First-principles data

copper dialuminide in No. 140 (C16 structure, in tension along [001], other stresses relaxed) was studied in r2SCAN, where its transverse strain (perpendicular to the load and to [100], at 1% tensile strain) equals -0.2 %, its transverse strain (perpendicular to the load and to [100], at 2.5% tensile strain) equals -0.6 %, its transverse strain (perpendicular to the load and to [100], at 5% tensile strain) equals -1.2 %, its transverse strain (perpendicular to the load and to [100], at 5.6% tensile strain) equals -1.4 %, its transverse strain (perpendicular to the load and to [100], at 6.2% tensile strain) equals -1.6 % and its transverse strain (perpendicular to the load and to [100], at 6.9% tensile strain) equals -1.9 %.
Within r2SCAN, strontium fluoride in No. 225 (fluorite-type structure, in tension along [100], other stresses relaxed) is found to have a transverse strain (along [010], at 15% tensile strain) of -3.2 %.
Within r2SCAN, hafnium disilicide in No. 63 (C49 structure, axes c < a < b, in tension along [001], other stresses relaxed) (remark: past the first instability in r2SCAN) is found to have a transverse strain (along [100], at 26.2% tensile strain) of -6.3 %.
Within r2SCAN, barium fluoride in No. 225 (fluorite-type structure, in tension along [100], other stresses relaxed) (remark: past the first instability in r2SCAN) is found to have a transverse strain (perpendicular to the load and to [010], at 32.5% tensile strain) of -6.0 %, a transverse strain (perpendicular to the load and to [010], at 35% tensile strain) of -5.9 %, a transverse strain (perpendicular to the load and to [010], at 37.5% tensile strain) of -5.6 %, a transverse strain (perpendicular to the load and to [010], at 40% tensile strain) of -5.2 %, a transverse strain (perpendicular to the load and to [010], at 42.5% tensile strain) of -4.8 % and a transverse strain (perpendicular to the load and to [010], at 45% tensile strain) of -4.3 %.
platinum dialuminide in No. 225 (fluorite-type structure, under a constant hydrostatic pressure of 8 GPa, in tension along [100], other stresses relaxed, stress and strain counted from the hydrostatic state) was studied in r2SCAN (remark: past the first instability in r2SCAN), where its transverse strain (along [010], at 40% tensile strain) equals -11.8 %, its transverse strain (along [010], at 42.5% tensile strain) equals -12.2 %, its transverse strain (along [010], at 45% tensile strain) equals -12.6 %, its transverse strain (along [010], at 47.5% tensile strain) equals -12.9 %, its transverse strain (along [010], at 50% tensile strain) equals -13.3 % and its transverse strain (along [010], at 52.5% tensile strain) equals -13.6 %.
Within r2SCAN, Ru in P63/mmc (in tension along [2-1-13], other stresses relaxed) (remark: past the first instability in r2SCAN) is found to have a transverse strain (perpendicular to the load and to [01-10], at 7.5% tensile strain) of -2.3 %, a transverse strain (perpendicular to the load and to [01-10], at 8.8% tensile strain) of -2.8 %, a transverse strain (perpendicular to the load and to [01-10], at 10% tensile strain) of -3.4 %, a transverse strain (perpendicular to the load and to [01-10], at 11.1% tensile strain) of -4.0 %, a transverse strain (perpendicular to the load and to [01-10], at 12.5% tensile strain) of -4.8 % and a transverse strain (perpendicular to the load and to [01-10], at 15% tensile strain) of -6.8 %.
An ordered alloy formed by replacing 1 out of every 16 Cu atoms with Mg in copper in No. 225 (neutral Cu15Mg cell of symmetry Im-3m, in tension along [110], other stresses relaxed) was studied in r2SCAN, where its transverse strain (along [001], at 8.1% tensile strain) equals -8.2 %, its transverse strain (along [001], at 8.8% tensile strain) equals -9.0 % and its transverse strain (along [001], at 10% tensile strain) equals -11.0 %.
nickel in No. 225 (in tension along [111], other stresses relaxed) was studied in PBEsol (remark: past the first instability in PBEsol), where its transverse strain (along [1-10], at 15% tensile strain) equals -2.2 %, its transverse strain (along [1-10], at 17.5% tensile strain) equals -2.4 %, its transverse strain (along [1-10], at 20% tensile strain) equals -2.7 %, its transverse strain (along [1-10], at 22.5% tensile strain) equals -2.8 %, its transverse strain (along [1-10], at 25% tensile strain) equals -3.0 % and its transverse strain (along [1-10], at 27.5% tensile strain) equals -3.2 %.
Within r2SCAN, copper(I) iodide in No. 216 (in tension along [111], other stresses relaxed) is found to have a transverse strain (along [1-10], at 13.8% tensile strain) of -2.7 %, a transverse strain (along [1-10], at 14.4% tensile strain) of -2.6 % and a transverse strain (along [1-10], at 15% tensile strain) of 0.9 %.
Within r2SCAN, an ordered alloy formed by replacing 1 out of every 8 In atoms with Ge in indium phosphide in No. 216 (neutral In7GeP8 cell of symmetry F-43m, in tension along [111], other stresses relaxed) is found to have a transverse strain (perpendicular to the load and to [1-10], at 15% tensile strain) of -2.7 %, a transverse strain (perpendicular to the load and to [1-10], at 17.5% tensile strain) of -2.8 % and a transverse strain (perpendicular to the load and to [1-10], at 20% tensile strain) of -2.8 %.
Within r2SCAN, KTaO3 in Pm-3m (cubic perovskite structure, in tension along [100], other stresses relaxed) (remark: past the first instability in r2SCAN) is found to have a transverse strain (along [010], at 15% tensile strain) of -1.7 %, a transverse strain (along [010], at 17.5% tensile strain) of -1.9 %, a transverse strain (along [010], at 20% tensile strain) of -2.1 %, a transverse strain (along [010], at 22.5% tensile strain) of -2.2 %, a transverse strain (along [010], at 25% tensile strain) of -2.4 % and a transverse strain (along [010], at 27.5% tensile strain) of -2.5 %.